At the DFT-HSE06 level, v_Ge^{0} in rhombohedral Mn2Ni3Ge (R-3m) (simulation box of 24 atoms) shows a density of electronic states g(E) within roughly 0.4 eV on either side of the Fermi level of 0.289 states/eV per atom, a spin polarisation of the electronic states near the Fermi level of -19.18 %, a net μ_spin per cell of 41.15 μB and a largest atomic spin magnetic moment of 4.269 μB.